Simulation summary

crystal & symmetry & case & theory & result & observed \\
\hline
zinc blende CdS(110) & - & 4.2 Å thick layer & GGA-PBE & electron affinity (EA) 3.92 eV & CdS (P63mc): electron affinity = 4.5 eV (n-type) \\
Zr3TaC4 & Pm-3m & - & GGA-PBEsol & cell volume per atom 12.2 Å³ per atom & - \\
Zr6Co4GeSi5 & Cm & neutral O interstitial (O(i)), pure-element reservoirs, 48-atom supercell & GGA-PBEsol & E_f -4.19 eV & - \\
Ir3Te5Se & Cm & - & r2SCAN meta-GGA & cell volume per atom 23.4 Å³ per atom & - \\
Sc2TaNbN4 & P-6m2 & (11-20) surface, 4.6 Å film & GGA-PBE & workfunction 3.36 eV & - \\
PtS2 & P-3m1 & two-dimensional (2D) nanosheet, 4 monolayers & PBE+D3(BJ) & ionisation energy 5.30 eV & - \\
Na2HgO2 & I4/mmm & - & GGA-PBE & unit cell dimension a 3.475 Å; unit-cell edge length c 13.46 Å & a = 3.42 Å \\
TiNbB2 & Amm2 & Mg atom occupying a Ti lattice site (Mg(Ti)), substituted fraction x = 1/7 & r2SCAN+D3(BJ) & substitutional energy 2.73 eV & - \\
SnGe2SiO8 & C2 & - & SevenNet-0 (machine-learned potential) & bulk modulus B0 16 GPa & - \\
alpha′-Ag3In & - & - & GGA-PBEsol & E_form -0.06 eV per atom & - \\
VCr2O6(001) & P42/mnm & 4.3 Å thick layer & rSCAN & total magnetic moment per atom 0.56 Bohr magnetons per atom & - \\
wurtzite-derived MgGeN2(100) & - & 8.3 Å thick layer & GGA-PBEsol & ionisation energy 4.91 eV & - \\
Mo2SSe3 & P3m1 & I atom occupying a Se lattice site (I(Se)) (site 3 of 3), substituted fraction x = 1/12 & GGA-PBEsol & calculated widest band gap in the vicinity of the Fermi level 0.313 eV; calculated ε(lowest unoccupied) − ε(highest occupied) 0.000 eV & - \\
MoSiC2 & P3m1 & - & PBE+SOC & density of electronic states g(E) within roughly 0.4 eV on either side of the Fermi level 0.412 states/eV per atom & - \\
CdHgS2(100) & Pmn21 & 8.5 Å thick layer & GGA-PBE & ionisation energy 5.91 eV & - \\
AlAs & I-4m2 & -1% biaxial strain in the (001) plane & PBEsol+D3(BJ) & calculated widest band gap in the vicinity of the Fermi level 1.307 eV; calculated ε(lowest unoccupied) − ε(highest occupied) 1.307 eV & unstrained AlAs (zincblende, F-43m): band gap = 2.13 eV (300 K, indirect) \\